Computed values

- Si(100)-(2×1) surface with every surface dimer terminated by one Cl per atom, etch step (*Ge)2(*SiCl)SiCl + Cl(g) → (*Ge)(*SiCl)SiCl2 + *Ge• (Cl• breaking the Si-Ge back bond, from the Si side; Ge in place of two of the site's Si neighbours), in-plane supercell area: 1.18 nm2: HSE06-D3(BJ)//r2SCAN+rVV10 (remark: not checked against measurements; without the halogen atom's spin-orbit coupling) energy of adsorption before the reaction step (negative if bound) -0.24 eV
- h-BN, Mg substitutional on B neighboring an O substitutional on N (MgB–ON), at the measured lattice, charge +1, spin 1/2, about Cs symmetry, nucleus: O with 2 B at 1.41 Å and 1 Mg at 1.95 Å, part of the defect, 2.78 Å from the atom with the most spin: r2SCAN on HSE06 geometries (remark: in a test radical the isotropic part was over 25% off the all-electron value) isotropic hyperfine parameter a for ¹⁷O 4.00 MHz, uniaxial hyperfine constant b of the oxygen-17 nucleus (A∥ = a + 2b) 0.28 MHz
- low-cristobalite SiO₂(101) (single-silanol coverage: 4.9 nm⁻²), band of the bend of OH bonded to Zr (2 modes per cell) at the reacting site before the step Zr-O-H* + Hf(NMe2)4 → Zr-O-Hf(NMe2)3* + HNMe2 (earlier: ZrCl4 binds at O-H and loses Cl as HCl, then H2O replaces the grafted group's Cl with OH, releasing HCl (three times)), slab model with a cell area of 1.6 nm²: GGA-PBEsol (remark: such values missed their lab check in r2SCAN+rVV10; less sure, as it couples to atoms that were held) intensity-weighted band centre (harmonic) 638 cm-1
- Co [Fm-3m], Mn-F pair (Mn on Co's site and F off-centre on a vacant Co site), 108-site supercell, 3.76 Å apart, on lattice sites 4.30 Å apart, sharing 2 host neighbours, F beside 4 Co: r²SCAN (remark: this method missed its lab check on indium's pairs in Cu and Ag; r2SCAN overstates cobalt's moment; may include binding to the vacancy beside F) binding energy of the complex (positive if association is favoured) 0.060 eV
- reaction Cu(acac)2(g) + 4 [AlH(CH3)2]2(g) → CuAl2(s) + 2 Al(acac)(CH3)2(g) + 4 Al(CH3)3(g) + 4 H2(g), acac: acetylacetonate: RPBE//rev-vdW-DF2 (remark: this method missed its lab check, putting depositions too far uphill) electronic contribution to the reaction energy -2.96 eV, ΔG_rxn (200 °C, each gas at 1 bar) -6.43 eV, ΔG_rxn (300 °C, each gas at 1 bar) -7.09 eV, ΔG_rxn (400 °C, each gas at 1 bar) -7.76 eV
- Al(CH3)2 adsorbed on Al-terminated γ-TiAl(110) precovered with 4.4 N(CH3)2 per nm², periodic surface cell of 1.37 square nanometres: rev-vdW-DF2 (remark: the layer rearranges into a higher form than its reference, and a lower one may exist) shortest bond from adsorbate Al to surface Al 2.73 Å, nearest surface Ti distance from adsorbate Al 3.01 Å, longest Al–C bond in the adsorbed species 2.05 Å, longest C–H bond in the adsorbed species 1.11 Å
- bare Ir(111), band of the antisymmetric deformation of CH3 bonded to Si (6 modes per cell) at the reacting site after the step SiHMe3 → SiMe3* + H*, 1.0 nm² cell: GGA-PBEsol (remark: such values missed their lab check in r2SCAN+rVV10; the product may have lower forms) intensity-weighted band centre (harmonic) 1360 cm-1
- dissociation of adsorbed CH₃OH to adsorbed CH₃O and H on Rh(111) with 1.3 preadsorbed acetylacetonate ligands per nm², 1.57 nm² cell, acac: acetylacetonate: r2SCAN+rVV10//rev-vdW-DF2 (remark: the same calculation in rev-vdW-DF2 missed its lab check on clean surfaces' barriers; the slab's lower magnetic state isn't used; the clean surface's cell may differ in width) coverage-induced shift of the transition-state energy from its clean-surface value, both relative to the gas phase -0.06 eV
- gaseous GeHCl, name: chlorogermylene: binary-encounter-Bethe (BEB) theory on G0W0 levels//ωB97X-D3(BJ) (remark: not checked against measurements) total EI cross section (70 eV) 7.83 Å², total EI cross section (100 eV) 7.24 Å², total EI cross section (200 eV) 5.34 Å², total EI cross section (500 eV) 2.95 Å², total EI cross section (1000 eV) 1.74 Å²
- Pca2₁ Hf₀.₅Zr₀.₅O₂ with 3.12% Al on cation sites and 1.56% H on anion sites, zero stress, one Zr₁₆Hf₁₅AlO₆₃H special quasirandom structure (SQS): LDA (remark: not checked against measurements) unit-cell dimension a 5.194 Å, b 4.984 Å, lattice constant c 4.996 Å
- Ti₂AlC [P6₃/mmc, #194], vacancy-assisted In migration, substituting for Al, as a complex with a vacant Al site: RPBE on r2SCAN geometries (remark: not checked against measurements; activation energies built on it missed their lab check) migration energy in the (001) plane 0.81 eV, highest saddle-point energy for solute jumps, relative to the most stable solute–vacancy pair 0.68 eV
- amorphous InZnO_x (In/Zn = 5/1), O atom (bonded to 3 In and 1 Zn; 3.99 Å from the defect) at an O vacancy (charge 0; the missing O was bonded to 3 In; nearest metals In at 1.8 Å, In at 1.9 Å, In at 2.2 Å, Zn at 3.4 Å and Zn at 3.5 Å): HSE06 on r2SCAN geometries (remark: such values missed their lab check; a learned potential made the glass; it may ionize in a larger cell; includes a lasting rearrangement of the glass; the sign means little, as η is near 1) ¹⁷O C_Q -2.87 MHz
- N on Si's site with added H near the SiO₂/Si(001) interface, model 3, in the amorphous SiO₂, 0.8 Å away from interface 1: HISS (remark: one site in one model; includes a wider rearrangement of the stack; its rebonding leaves an atom further out short of a bond; not checked against measurements) ΔE_rxn for passivation (ref. molecular H₂, EF at Si midgap, neg. = exothermic) -0.93 eV
- Au [Fm3̄m, #225], Cu solute: r²SCAN (remark: this method missed its lab check on differences between solutes) equilibrium Ea for diffusion via vacancies, from the ground-state site 0.93 eV
- In-Ga-Zn oxide (amorphous, 1:4:1 metal atomic ratio), Ga atom (bonded to 4 O; 3.58 Å from the defect) (the lower in coupling of 2 such) at an O vacancy (charge +2; the missing O was bonded to 2 Ga and 2 Zn; nearest metals Ga at 2.0 Å, Zn at 2.4 Å, Ga at 2.8 Å, Zn at 2.9 Å and Zn at 3.3 Å): LAK on r2SCAN geometries (remark: such values missed their lab check; a learned potential made the glass) ⁷¹Ga QCC (C_Q) 17.0 MHz
- NiSi2 [Fm-3m], Sc migration by the vacancy mechanism, starting from Sc on Ni's site and a vacancy of Ni, whose lowest pair has Sc moved to Si's site: PBEsol on r2SCAN geometries (remark: not checked against measurements; an upper bound; activation energies built on it missed their lab check) barrier to long-range 3D migration 3.22 eV, highest saddle-point energy for solute jumps, relative to the most stable solute–vacancy pair 1.54 eV
- amorphous InGaZnO4 (cooled at 3 K/ps), Ga atom (neighbours O at 1.81, 1.84, 1.85 and 1.91 Å; nearest metal In at 3.10 Å; 2.43 Å from the defect) at interstitial H (charge +1; as a hydroxyl; nearest metals Ga at 2.4 Å, Zn at 2.5 Å, In at 2.9 Å, Zn at 3.0 Å and Ga at 3.3 Å): r²SCAN (remark: not checked against measurements; a learned potential made the glass; without the cell's charged background, about 0.2 eV higher per unit of positive charge; with the core hole its sign may differ) initial-state ΔBE(Ga 1s) vs. the Ga mean in the defect-free film 0.41 eV, initial-state Ga 1s core-level binding energy shift relative to the same atom in the defect-free structure 0.23 eV
- hydrogen interstitial defect in amorphous In-Si-Zn oxide of metal composition In:Si:Zn = 3:1:2, averaged over sites: DD-PBE0 (remark: a learned potential made the glass; leaves out levels buried in the valence band, so may be too shallow) occupied Kohn–Sham level of H with respect to the conduction-band bottom at charge -1 -3.04 eV
- the aqueous cleavage of the Si-O bond of Si(CH3)2(OH)-OH (a cluster model of a low-k organosilicate) by OH⁻, 3 further explicit waters, etchant at 1 mol/L, associative path: DLPNO-CCSD(T)/CBS//B3LYP-D4 plus ωB97M-V/SMD solvation (remark: this method missed its lab check) largest free energy barrier at 25 °C measured from the reactants or any preceding minimum 65.0 kJ mol⁻¹, log10 of the pseudo-first-order Eyring rate constant per bond in s⁻¹ at 25 °C and 1 mol/L etchant 1.4
- Al substituting for Ru at the RuAl(110)/Ti-terminated TiN(111) coincidence interface, 1 antisite/1.64 nm², 13:21 surface-cell match, twist angle 11.3°, strain in TiN of 1.7% and -1.2%: RPBE (remark: not checked against measurements; an idealized interface, with no sites tried inside the TiN) segregation energy at the most stable site, relative to a substitutional site in bulk RuAl (negative = favorable segregation) -0.08 eV
- AlN [P6₃mc, #186], H replacing N at a mixed edge–screw threading dislocation with an a+c Burgers vector, slip vector 1/3⟨11-23⟩, slip plane (11̄00), line sense [0001], minimum-energy core found, single defect in a cell 10.0 Å long along the line: HSE06 on r2SCAN geometries (remark: not checked against measurements) -1/-2 charge-state transition energy in the bulk crystal, away from the dislocation, referenced to the bulk valence band edge 5.24 eV
- amorphous InGaO_x (In/Ga = 1/1), In atom (bonded to 6 O at 2.13 to 2.28 Å), undefected host, quenched structure no. 7: HSE06 on r2SCAN geometries (remark: such values missed their lab check, which had only other elements; a learned potential made the glass) C_Q (e²qQ/h) of ¹¹⁵In 136 MHz
- InAs [F-43m], in shear on (111) along [-1-12], other stresses relaxed: r²SCAN In-As bond length (most elongated bond of this type) under a shear strain of 17.5% 2.682 Å, In-As bond length (most elongated bond of this type) under a shear strain of 21% 2.702 Å, In-As bond length (most elongated bond of this type) under a shear strain of 24.5% 2.727 Å, In-As bond length (most elongated bond of this type) under a shear strain of 28% 2.755 Å, In-As bond length (most elongated bond of this type) under a shear strain of 31.5% 2.789 Å, In-As bond length (most elongated bond of this type) under a shear strain of 35% 2.829 Å
- (101̄0) surface of LaCl₃, ligand transfer Cl* + Al(CH3)3 → CH3* + AlCl(CH3)2, which hands CH3 to a top La atom (originally bonded to 8 Cl), in-plane supercell area: 1.96 nm2: r2SCAN+rVV10 bond distance of the new C–La bond in the final state 2.77 Å
- amorphous GaZnO_x (Ga/Zn = 1/1), Ga atom (bonded to 4 O; 3.75 Å from the defect) at an O vacancy holding one H (charge -1; as H on metal; the missing O was bonded to 2 Ga and 1 Zn; nearest metals Zn at 1.7 Å, Ga at 1.7 Å, Ga at 2.1 Å, Zn at 3.4 Å and Ga at 3.5 Å): r²SCAN (remark: not checked against measurements; a learned potential made the glass; metals trap two of the electrons; without the cell's charged background, about 0.2 eV higher per unit of positive charge; with the core hole its sign may differ) initial-state ΔBE(Ga 1s) vs. the Ga mean in the defect-free film 0.43 eV, initial-state Ga 1s core-level binding energy shift relative to the same atom in the defect-free structure -0.09 eV
- (0001)-oriented β-Si₃N₄ with 6.0 NH₂ and 6.0 NH surface species per nm², band of the twist of NH2 bonded to Hf and Si (mixed with the wag of NH2 bonded to Hf and Si; one mode per cell) at the reacting site after the step N-H* + HfI4 → N-HfI3* + HI, slab model with a cell area of 1.5 nm²: rev-vdW-DF2 (remark: such values missed their lab check in r2SCAN+rVV10; the product may have lower forms) ν̃_harm 950 cm-1
- clean Cu(110), ordered monolayer of the thiol C18H38S (R-SH → RS* + ½ H2, R = octadecyl), 4.46 × 10¹⁴ molecules/cm², 2 per cell: rev-vdW-DF2 (remark: this kind of calculation missed its lab check; without the metal adatoms that real thiolates bind; such changes were mostly too negative; a thicker slab binds a little more weakly) work function shift ΔΦ on coating -0.66 eV
- single Br atom on free-standing graphene, V6 pore, 6 rim C–H terminations (one H per rim atom): HSE06-D3(BJ) on r2SCAN+rVV10 geometries (remark: r2SCAN+rVV10 missed the one such barrier measured; partly strain, at r2SCAN+rVV10's lattice constant) transition-state energy for permeation relative to the free atom 1.38 eV, transition-state energy for passing through the sheet, relative to ½ Br₂ 2.53 eV, saddle-point energy for passage through the sheet, relative to the pristine-sheet adatom 1.96 eV
- thermal atomic layer deposition of MoSi₂ on the Si-terminated (101̄1) surface of hexagonal MoSi₂ using MoCl₄ followed by SiH₂I₂, doses: 10 Pa for 2 s then 100 Pa for 10 s, with 5 s purges: a mean-field microkinetic model on r2SCAN+rVV10//rev-vdW-DF2 (worse than guessing on published processes) (remark: this model missed its lab check; some by-products' volatility is assumed; saturation is unsure, as dense layers rebuild the surface; no growth of MoSi2; that may be false, as this functional puts deposition too far uphill; not yet steady) net Mo growth per cycle at 200 °C 0.019 atoms/nm², net Si growth per cycle at 200 °C 0.0073 atoms/nm²
- HfZrO₄ [Pc, #7], La substitutional on Hf neighboring an Y substitutional on Zr (LaHf–YZr), polar orthorhombic, layer-by-layer Hf/Zr ordering on (001), defect charge 0: r²SCAN (remark: such values missed their lab check) ΔEB(O 1s) w.r.t. perfect bulk (initial-state approx., 1 atom, 1.3 Å from defect center) -0.44 eV, ΔEB(O 1s) w.r.t. perfect bulk (initial-state approx., 1 atom, 1.6 Å from defect center) 0.09 eV, ΔEB(O 1s) w.r.t. perfect bulk (initial-state approx., 1 atom, 2.5 Å from defect center) -0.32 eV, ΔEB(O 1s) w.r.t. perfect bulk (initial-state approx., 1 atom, 2.8 Å from defect center) -0.28 eV, ΔEB(O 1s) w.r.t. perfect bulk (initial-state approx., 1 atom, 2.9 Å from defect center) -0.15 eV, ΔEB(O 1s) w.r.t. perfect bulk (initial-state approx., 1 atom, 3.0 Å from defect center) -0.22 eV
- a-SiC:H (42 at.% H, Si₄₀C₄₄H₆₀), reaction Si-C + HCl → Si-Cl + H-C of one molecule with one Si-C bond, a single bond of length 1.9 Å selected for low TS energy, target Si bound to 4 C, departing C bound to 4 Si at 84°, 104° and 136° from the bond: rev-vdW-DF2 on r2SCAN+rVV10 geometries (remark: barely checked against measurements; the glass is a bond-switching model; probably about 0.2 eV too low, to judge by coupled cluster on molecules; the highest of 2 saddles) barrier height ΔE‡ relative to the infinitely separated molecule and glass 0.45 eV, Ea (from the molecule's lowest state next to the bond) 0.63 eV
- monoclinic HfO2 [P21/c], Ca on Hf's site next to W on Hf's site, charge -2, spin 1, about C1 symmetry, nucleus: Hf with 7 O at 2.05 to 2.23 Å, 3.41 Å from the atom with the most spin: DD-PBE0 on HSE06 geometries (remark: hardly checked against measurements for such a metal; the isotropic part lacks core polarization) ¹⁷⁷Hf Fermi contact hyperfine interaction 4.91 MHz, ¹⁷⁷Hf anisotropic hyperfine parameter b (A∥ = a + 2b) 0.16 MHz